Task: estimate the ωB97M-V/SMD//B3LYP-D4 with no outer waters and a literature proton hydration energy result for the aqueous [MoOF(OH)3(H2O)]⁻/[MoF(OH)5]²⁻ couple (remark: this method missed its lab check; the method's mean absolute error on like measurements is 0.49 V).
Answer: E° vs SHE -1.13 V

Q: What does PBE0-D3(BJ)/SMD//B3LYP-D4 with no outer waters and a literature proton hydration energy give for the aqueous half-reaction [Ce(C6H5O7)(H2O)5]⁺ + H2O + e⁻ ⇌ [Ce(C6H5O7)(H2O)6] (ligand, in any protonation state: citrate) (remark: the same calculation in ωB97M-V/SMD missed its lab check; the method's mean absolute error on like measurements is 0.38 V)?
A: The E° vs SHE is 1.28 V.

Task: estimate the PBE0-D3(BJ)/SMD//B3LYP-D4 with no outer waters and a literature proton hydration energy result for the aqueous reduction [PtCl2(OH)2(H2O)2] + 2 e⁻ → [PtCl2(OH)2]²⁻ + 2 H2O (remark: the same calculation in ωB97M-V/SMD missed its lab check; the method's mean absolute error on like measurements is 0.38 V).
Answer: E° vs SHE 0.66 V

Q: What does LC-ωPBE-D3(BJ)/SMD//B3LYP-D4 with no outer waters give for the aqueous half-reaction [VO2F3]²⁻ + H⁺ + e⁻ ⇌ [VOF3(OH)]²⁻ (remark: the same calculation in ωB97M-V/SMD missed its lab check; the method's mean absolute error on like measurements is 0.44 V)?
A: The E° vs SHE is 0.91 V.

Q: What does ωB97M-V/SMD//B3LYP-D4 with 12 explicit outer waters give for the aqueous half-reaction [TeOF3(OH)2]⁻ + 2 H⁺ + 2 e⁻ ⇌ [TeF3(OH)2]⁻ + H2O (remark: the method's mean absolute error on like measurements is 0.19 V)?
A: The E° vs SHE is 1.15 V.

Q: What does LC-ωPBE-D3(BJ)/SMD//B3LYP-D4 with no outer waters and a literature proton hydration energy give for the aqueous half-reaction [WO2Cl2(OH)2]²⁻ + e⁻ ⇌ [WO3Cl2]³⁻ + H2O (remark: the same calculation in ωB97M-V/SMD missed its lab check; the method's mean absolute error on like measurements is 0.44 V)?
A: The E° vs SHE is -2.39 V.

Q: What does ωB97M-V/SMD//B3LYP-D4 with 12 explicit outer waters give for the aqueous half-reaction [WOF2(OH)2]⁻ + H2O + e⁻ ⇌ [WF2(OH)4]²⁻ (remark: the method's mean absolute error on like measurements is 0.19 V)?
A: The E° vs SHE is -1.13 V.

Task: estimate the PBE0-D3(BJ)/SMD//B3LYP-D4 with no outer waters and a literature proton hydration energy result for the aqueous [Cu(C5H7O2)2(H2O)2]/[Cu(C5H7O2)2]⁻ couple with release of 2 H2O (ligand, in any protonation state: acetylacetonate) (remark: the same calculation in ωB97M-V/SMD missed its lab check; the method's mean absolute error on like measurements is 0.38 V).
Answer: E° vs SHE -0.46 V

Q: What does PBE0-D3(BJ)/SMD//B3LYP-D4 with no outer waters and a literature proton hydration energy give for the one-electron reduction of aqueous [WOCl2(OH)(H2O)2] to [WCl2(OH)3(H2O)]⁻ (remark: the same calculation in ωB97M-V/SMD missed its lab check; the method's mean absolute error on like measurements is 0.38 V)?
A: The E° vs SHE is -0.71 V.

Task: estimate the LC-ωPBE-D3(BJ)/SMD//B3LYP-D4 with no outer waters and a literature proton hydration energy result for the aqueous redox pair [Cu(C4H5NO4)(H2O)2] / [Cu(C4H5NO4)(H2O)]⁻ + H2O (ligand, in any protonation state: L-aspartate) (remark: the same calculation in ωB97M-V/SMD missed its lab check; the method's mean absolute error on like measurements is 0.44 V).
Answer: E° vs SHE 0.23 V